Computed values

The etch step (*Si)(*SiH)2Si(OCH3) + HCl(g) → (*Si)(*SiH)SiCl(OCH3) + *SiH2 (HCl breaking the Si-Si chain bond) on Si(110), with one H on each top Si atom (1.25 nm² cell) was studied in r2SCAN+rVV10 (remark: its k-points omit Γ, so the gap may be too wide), where its position of the slab's highest filled level prior to reaction, with the vacuum level set to zero equals -5.06 eV and its vacuum-referenced lowest unoccupied eigenvalue of the slab prior to the step equals -2.97 eV.